formula	symmetry	theory	result
KAgO	I4/mmm	DD-r2SCANH with spin-orbit coupling	smallest vertical gap relative to the band gap Eg, both from DD-r2SCANH 0.03 eV
LuAsSe	P4/nmm, tetragonal	r2SCAN+rVV10	crystallographic density Dx 8.75 g/cm³; decomposition energy (negative if stable) 14 meV per atom; cohesive energy 5.00 eV/atom; density of states at the Fermi energy 0.14 per eV per atom